First-principles data

formula  symmetry  system  theory  remark  result
amorphous WO₃ surface bearing 4.1 OH groups per square nanometer, a model of the native oxide on W metal  -  reaction O-H* + Ru(tmm)(CO)3 → O-Ru(CO)3(tmm·H)* (Ru(tmm)(CO)3 = tricarbonyl(trimethylenemethane)ruthenium), simulation cell cross-section 1.46 nm²  r2SCAN+rVV10  one patch of a glass that a learned potential made  H–C separation at the saddle point for the bond that forms 1.31 Å; Ru–O separation at the saddle point for the bond that forms 3.24 Å; O–H separation at the saddle point for the bond that breaks 1.41 Å; lower bound on ν_imag of the transition state 808 cm^-1; ΔE_ZPE of the transition state with respect to the isolated reactants -0.11 eV
CH₂NCH(ads) → CHNCH(ads) + H(ads) on Si-terminated tetragonal MoSi₂(112)  -  -  harmonic transition-state theory on optB88-vdW//rev-vdW-DF2  the same calculation in rev-vdW-DF2 missed its lab check on barriers; the surface itself rearranges; the barrier may be too low, as DFT didn't follow the whole path  log10(k_f/s⁻¹) at 200 °C 0.0; log10(k_f/s⁻¹) at 300 °C 2.3; log10(k_f/s⁻¹) at 400 °C 3.9; log10(k_rev/s⁻¹) at 300 °C, per site at unit coverages 4.5
cubic RuAl (ruthenium aluminide)  Pm3̄m, no. 221  bound O–vacancy pair, with the vacancy on the Al site,, O coordinated by 2 Al and 2 Ru, one Ru displaced from its site onto the Al sublattice, vacancy formation energy included, O referenced to O₂ gas and removed Al to elemental Al  RPBE on rescaled r2SCAN geometries  not checked against measurements  energy of solution ΔE_sol (ZPE not included) 2.28 eV; zero-point-corrected dissolution energy (zero-point term from r²SCAN) 2.31 eV
amorphous InGaZnO4  -  O atom (bonded to 3 In and 1 Zn; 3.17 Å from the defect) at an O vacancy (charge 0; the missing O was bonded to 1 In and 2 Ga; nearest metals Ga at 1.9 Å, In at 2.2 Å, Ga at 3.0 Å, In at 3.0 Å and Zn at 3.5 Å)  LAK on r2SCAN geometries  such values missed their lab check; a learned potential made the glass; includes a lasting rearrangement of the glass  C_Q(¹⁷O) -2.09 MHz
gaseous CuEt  -  name: ethylcopper  binary-encounter-Bethe (BEB) theory on Hartree-Fock orbitals with an ωB97M-V threshold  not checked against measurements; Hartree-Fock's electronic state may differ from DFT's  electron-impact ionization rate constant (Maxwellian EEDF, T_e = 2 eV) 3.6e-16 m³/s; electron-impact ionization rate constant (Maxwellian EEDF, T_e = 3 eV) 2.2e-15 m³/s; electron-impact ionization rate constant (Maxwellian EEDF, T_e = 5 eV) 1.2e-14 m³/s; electron-impact ionization rate constant (Maxwellian EEDF, T_e = 10 eV) 5.9e-14 m³/s
gas-phase reaction [AlCl2(OEt)]2 → 2 AlCl2(OEt)  -  -  r2SCAN-D4//PBE0-D3(BJ)  not checked against measurements  dissociation enthalpy at 298 K 297.5 kJ/mol
the reaction SiH3N(CH3)2* → SiH2N(CH3)2* + H* on Si-terminated tetragonal WSi2(112)  -  -  rev-vdW-DF2  not checked against measurements  reaction energy with each species adsorbed separately -1.08 eV
sapphire (aluminum oxide)  -  missing Al atom adjacent to a Ge atom occupying an Al lattice site (v_Al–Ge_Al), charge +1, spin 3/2, about C3 symmetry, nucleus: Al with 6 O at 1.79 to 2.04 Å, 1.94 Å from the atom with the most spin, mean of 3 alike  PBEsol on HSE06 geometries  a state with opposed spins is lower; the ground state is unsure; the isotropic part lacks core polarization  ²⁷Al isotropic hyperfine coupling constant -5.34 MHz; axial part b of the aluminum-27 hyperfine interaction (A∥ = A_iso + 2b) 0.33 MHz
CaHfO₃ in its perovskite form  -  (111) film biaxially strained by +2%, P21/c structure, pseudo-cubic cell with a ≤ b ≤ c, single domain, clamped at constant strain, 0 K  DFT-PBEsol  not checked against measurements  lowest principal static dielectric constant 26.6; second-largest eigenvalue of the total (electronic + ionic) dielectric tensor 27.8; maximum principal static relative permittivity 51.4
amorphous In-Ga oxide (In:Ga = 1:1)  -  In atom (neighbours O at 2.05, 2.10, 2.17, 2.17 and 2.26 Å; nearest metal Ga at 3.27 Å; 2.71 Å from the defect) at interstitial H (charge +1; as a hydroxyl; nearest metals In at 2.7 Å, In at 2.7 Å, In at 2.9 Å, Ga at 2.9 Å and In at 3.0 Å)  LAK on r2SCAN geometries  such values missed their lab check, which had only other elements; a learned potential made the glass  C_Q(¹¹⁵In) 205 MHz; EFG asymmetry parameter η 0.87
hexagonal ZrB₂ (zirconium diboride)  P6/mmm, no. 191  cleavage along the (0001) plane, AlB₂ prototype, cleavage through the 1.78 Å interlayer gap, complementary Zr and B terminations  DFT-r2SCAN  r2SCAN probably overstates the clean faces' magnetism  rigid-body separation energy E_sep at a crack opening of 1.05 Å 4.042 J/m^2; rigid-body separation energy E_sep at a crack opening of 1.4 Å 5.408 J/m^2; rigid-body separation energy E_sep at a crack opening of 1.9 Å 6.814 J/m^2; rigid-body separation energy E_sep at a crack opening of 2.6 Å 7.694 J/m^2; rigid-body separation energy E_sep at a crack opening of 3.6 Å 8.054 J/m^2; decohesion energy for complete rigid separation 8.252 J/m^2
Er-doped monoclinic HfO₂ (P21/c) with Er on 6.25% of cation sites and charge-compensating vacancies on 1.56% of O sites  -  ε_xx = ε_yy = 0% referred to the polar phase's (001) plane, this phase's own lowest-energy orientation, one SQS realization, Hf₃₀Er₂O₆₃  HSE06 on r2SCAN+rVV10 geometries  not checked against measurements; 4f levels left out  theoretical band gap (counting any defect levels) 5.37 eV